Calculated properties

With DFT-LDA, we obtain for a germanium atom occupying a tantalum lattice site (Ge$_{Ta}$) in KLi$_3$Ta$_4$O$_{12}$ in Im-3, No. 204 (1 in 8) a net μ$_{spin}$ per cell of 1 μB and a largest atomic spin magnetic moment of 0.108 μB.
With HSE06 hybrid DFT, we obtain for AuRhO$_2$ in P6$_3$/mmc, No. 194 a calculated minimum direct energy gap of 2.533 eV.
Calculations on Sb substituting for Ti in ZrTi2N4 in Cmcm (1 in 12) with r²SCAN+rVV10 yield an electronic density of states near the Fermi level (within about 0.4 eV) of 0.066 states/eV per atom.
Calculations on In3GaAl4P8 in P3m1 with DFT-LDA yield a calculated maximum gap around the Fermi energy of 0.683 eV and a calculated E$_{LUMO}$ − E$_{HOMO}$ of 0.683 eV.
Calculations on a neutral nickel vacancy defect (v$_{Ni}$) (site 1 of 2) in Ni$_6$CuGe in P-6m2, No. 187 (24-atom cell) with r2SCAN meta-GGA yield an electronic density of states near the Fermi level (within about 0.4 eV) of 0.959 states/eV per atom, a degree of spin polarisation around E$_F$ of -50.51 %, a net μ$_{spin}$ per cell of 6.597 μB and a largest atomic spin magnetic moment of 0.455 μB.
Calculations on a neutral palladium vacancy defect (v$_{Pd}$) (site 2 of 5) in Pd$_{12}$Ag$_3$Cu in P4/mmm, No. 123 (32-atom cell, from the pure elements) with MACE-MPA-0 (machine-learned potential) yield a formation enthalpy of 1.14 eV.
With HSE06 hybrid DFT, we obtain for a sulfur atom occupying a phosphorus lattice site (S$_{P}$) (9-fold site) in TiIrP in P31m, No. 157 (1 in 9) (remark: doubtful: it includes the strain energy of another functional's geometry) an energy of substitution of 0.91 eV.
With DFT-LDA, we obtain for the (11-20) surface of NaCrSe2 in R3m (9.3 Å film) (remark: doubtful: it includes the strain energy of another functional's geometry) an E$_{surf}$ of 0.84 J/m^2.
With MGGAC, we obtain for Ni5GaSe8 in I-4m2 an electronic density of states near the Fermi level (within about 0.4 eV) of 0.634 states/eV per atom.
Calculations on SrMg$_2$N$_2$ in P4mm, No. 99 with r2SCAN meta-GGA yield a calculated maximum gap around the Fermi energy of 1.616 eV and a calculated E$_{LUMO}$ − E$_{HOMO}$ of 1.616 eV.
Calculations on Ti$_2$CrCo in Fm-3m, No. 225 with DFT (PBEsol) yield a mean atomic volume of 12.9 Å^3/atom.
Calculations on Pb$_8$Se$_3$S$_5$ in P2/m, No. 10 with DFT (PBEsol) yield a median ħω of optical transitions of 2.579 eV.
With DFT-LDA, we obtain for a neutral Se vacancy (next to 2 Sn and 1 Ti) in a sheet of TiSnS3Se (36-atom cell) a net μ$_{spin}$ per cell of 0.000 μB and a largest atomic spin magnetic moment of 0.000 μB.
Calculations on a niobium atom occupying a tantalum lattice site (Nb$_{Ta}$) in K$_2$TaRuO$_6$ in Fm-3m, No. 225 (1 in 4) with r2SCAN meta-GGA (remark: not the ground state) yield an a-axis lattice constant of 7.888 angstrom, a mean dopant–neighbour distance over the 6 closest atoms of 1.989 angstrom and a volume change per atom of -0.005 %.
Calculations on a lithium atom occupying a molybdenum lattice site (Li$_{Mo}$) in gamma-MoC (1 in 18) with r2SCAN meta-GGA yield an energy of substitution of 3.74 eV.
Calculations on CsRbK$_4$Br$_6$ in C2/m, No. 12 with EV93 (remark: doubtful) yield a harmonic mean of the directional hole effective masses of 1.696 m₀.
Calculations on a (010) slab of Ce$_2$Ru$_2$Al (about 10 Å thick, with Lu for the outermost Ce) with HSE06 hybrid DFT (remark: doubtful: the cells may differ in a second way, such as a distortion that only some of them made, so their differences needn't come from the stated change) yield an electronic density of states near the Fermi level (within about 0.2 eV) of 0.525 states/eV per atom.
With HISS, we obtain for a lithium atom occupying a germanium lattice site (Li$_{Ge}$) in A15 Nb$_3$Ge (6.25% Li) (remark: doubtful: the average over energy may be far from the value at the Fermi level itself, and can even change the other way) an electronic density of states near the Fermi level (within about 0.4 eV) of 0.706 states/eV per atom.
With DFT (PBEsol), we obtain for the (10-10) surface of Nb2Co3Al in P63/mmc (8.4 Å film) an electronic density of states near the Fermi level (within about 0.2 eV) of 1.278 states/eV per atom.
With r²SCAN+rVV10, we obtain for Ti$_3$Ru in Cmcm, No. 63 an electronic density of states near the Fermi level (within about 0.4 eV) of 0.935 states/eV per atom.
With r²SCAN+D3(BJ)-ATM, we obtain for Ru substituting for Cu in Cu2HgSnTe4 in I-42m (1 in 8) (remark: doubtful) an energy of substitution of 1.70 eV.
Calculations on the (100) surface of Sc2PdZn6 in C2/m (9.0 Å film) with HSE06 hybrid DFT (remark: doubtful: it includes the strain energy of another functional's geometry) yield an E$_{surf}$ of 1.10 J/m^2.
Calculations on a neutral F vacancy (site 2 of 3) in MoF5 in C2/c (36-atom cell) with DFT-LDA yield a net μ$_{spin}$ per cell of 7 μB and a largest atomic spin magnetic moment of 1.330 μB.
Calculations on the Fe$_5$GaAl$_4$(110) surface in P4/mmm, No. 123 (8.1 Å film) with DFT (PBEsol) yield an E$_{surf}$ of 2.11 J/m^2.
Calculations on Zr$_8$Ga$_2$BC in P422, No. 89 with r2SCAN meta-GGA yield a mean atomic volume of 18.1 Å^3/atom.
With r²SCAN+SOC, we obtain for the (110) surface of half-Heusler MgPdSb in F-43m (11.1 Å film) (remark: doubtful: it includes the strain energy of another functional's geometry) an E$_{surf}$ of 0.94 J/m^2.
Calculations on a cerium atom occupying a neodymium lattice site (Ce$_{Nd}$) in NdCoSi$_3$ in I4mm, No. 107 (1 in 5) with DFT (PBEsol) yield an energy of substitution of 0.00 eV.
With HSE06 hybrid DFT, we obtain for a neutral Te interstitial in MgCd6Se6Te in R3m (42-atom cell, from the pure elements) (remark: doubtful: it includes the strain energy of another functional's geometry) a formation enthalpy of 2.02 eV.
With N12, we obtain for the LiC$_2$HO$_2$(010) surface in P-1, No. 2 (14.1 Å film) an electron affinity of 3.08 eV.
With r²SCAN+D3(BJ)-ATM, we obtain for neutral oxygen at an interstitial site (O$_{i}$) in FrCu$_3$S$_2$ in P-3m1, No. 164 (36-atom cell, from the pure elements) a formation enthalpy of -0.17 eV.
Calculations on a neutral yttrium vacancy defect (v$_{Y}$) (next to 4 Cu, 3 Ga and 1 Zn) in Y$_4$Cu$_2$ZnGa in R-3m, No. 166 (32-atom cell) with DFT (PBEsol) yield an electronic density of states near the Fermi level (within about 0.4 eV) of 0.821 states/eV per atom.
Calculations on LaScLu$_2$S$_6$ in Pmn2$_1$, No. 31 with mBJ yield a calculated energy gap of 2.50 eV.